Pm-3m VRh3(111) on P6_3/mmc MoS2(0001) by r2SCAN+rVV10 => minimum interfacial distance 2.31 Å, interfacial dipole shift 0.175 eV
Imm2 Cu2SnTe3(101) on P42/nmc HfO2(101) by r2SCAN+rVV10 => minimum interfacial distance 2.04 Å, interfacial dipole shift 0.199 eV
I4/mmm Pa(101) on Pnma SrCaSi(001) by r2SCAN+rVV10 => minimum interfacial distance 3.09 Å, interfacial dipole shift 1.54 eV
Pm-3m HoMg(110) on F-43m SiGe(110) by r2SCAN+rVV10 => minimum interfacial distance 2.74 Å, interfacial dipole shift -1.14 eV
P-3m1 PdTe2(0001) on I-42d CdGeAs2(110) by r2SCAN+rVV10 => minimum interfacial distance 2.62 Å, interfacial dipole shift 0.207 eV
P6_3/mmc Zr(0001) on R-3 Zn2SiO4(21-31) by r2SCAN+rVV10 => minimum interfacial distance 2.08 Å, interfacial dipole shift 0.407 eV
R-3c AlF3(10-11) on P4_12_12 SiO2(101), lattice match 4 by r2SCAN+rVV10 => minimum interfacial distance 1.67 Å
Fm-3m YP(100) on F-43m BeSe(110) by r2SCAN+rVV10 => minimum interfacial distance 2.28 Å, interfacial dipole shift -0.404 eV
Fm-3m Fe3Si(110) on I-42d AgInS2(110) by r2SCAN+rVV10 => minimum interfacial distance 2.26 Å, interfacial dipole shift 0.0731 eV
P42/mnm V8N(100) on Fd-3m Ge(100) by r2SCAN+rVV10 => minimum interfacial distance 2.42 Å, interfacial dipole shift -0.338 eV
Fm-3m CoSi2(110) on F-43m InSb(110) by r2SCAN+rVV10 => minimum interfacial distance 2.51 Å, interfacial dipole shift 0.577 eV
P6_3/mmc Cr2AlC(0001) on F-43m BAs(110) by r2SCAN+rVV10 => minimum interfacial distance 2.03 Å, interfacial dipole shift -0.267 eV
Fm-3m LaTe(100) on Fm-3m SnTe(110), lattice match 3 by r2SCAN+rVV10 => minimum interfacial distance 3.18 Å, interfacial dipole shift -1.57 eV
Pnma Ni2Ge(001) on R-3m YOF(0001) by r2SCAN+rVV10 => minimum interfacial distance 2.13 Å, interfacial dipole shift 0.860 eV
R-3m Sb(0001) on P-1 CaGe2O5(10-1) by r2SCAN+rVV10 => minimum interfacial distance 2.53 Å, interfacial dipole shift 1.33 eV
P6_3/mmc Tb(10-10) on I4/mmm Ba3In2O6(001) by r2SCAN+rVV10 => minimum interfacial distance 2.10 Å, interfacial dipole shift 1.02 eV